Computed values

| formula | symmetry | system | functional | remark | result |
|---|---|---|---|---|---|
| MnFe2Ni | R-3m | - | MACE-MPA-0 (machine-learned potential) | without LO-TO splitting | highest phonon wavenumber at q = 0 (without LO–TO splitting) 237 cm⁻¹ |
| CuGePS | R3m | +3.38% shear deformation between [1-100] and [11-20] | HISS | doubtful | calculated band-gap energy 0.75 eV |
| HfNbTa2C4 | P2/m | - | PET-OMat-S (machine-learned potential) | - | Hill shear modulus 182.8 GPa; Hill-averaged Young's modulus 451.6 GPa; ν_VRH 0.235; longitudinal acoustic velocity (polycrystalline average) 6.569 km/s; speed of sound (shear waves, polycrystal) 3.866 km/s; Debye characteristic temperature from elastic data 564.1 K |
| Cs2HgSe2 | I4/mmm | - | GGA-PBEsol | - | mean long-wavelength refractive index 1.882 |